crystal & symmetry & system & experiment & method & remark & result \\
\hline
body-centered cubic niobium metal(1 1 1) & - & 7.5 Å slab & Nb (Im-3m): mean surface energy 2.1 J/m² (high temperature, printed temperature unit doubtful) & EAM (force field) & - & γ$_{surf}$ 2.47 J/m² \\
CoMn(11$\bar{2}$0) & P$\bar{6}$m2, hexagonal & 8.5 Å slab & - & LDA & doubtful & work function Φ 4.72 eV \\